MACE-MPA-0 (machine-learned potential) predicts that MoIrNi (P21/m) has a shear modulus (Hill average) of 116.5 GPa, a Young's modulus (Hill average) of 303.8 GPa, a Poisson's ratio (Hill average) of 0.304, a longitudinal speed of sound in a polycrystal of 5.421 km/s, a transverse speed of sound in a polycrystal of 2.877 km/s and an elastic Debye temperature of 400.6 K.